Computed values

When an O atom (bonded to 1 In and 2 Ga; 3.75 Å from the defect) at an O vacancy holding one H (charge -1; as H on metal; the missing O was bonded to 3 In and 1 Ga; nearest metals In at 1.6 Å, In at 1.8 Å, In at 2.2 Å, Zn at 3.5 Å and Ga at 3.6 Å) in amorphous InGaZnO4 (a-InGaZnO4) is calculated with HSE06 on r2SCAN geometries (remark: such values missed their lab check; a learned potential made the glass; metals trap two of the electrons, and in HSE06 such forms are almost never as stable as charge +1), the ¹⁷O quadrupole coupling C_Q (eQV_zz/h) is 5.68 MHz.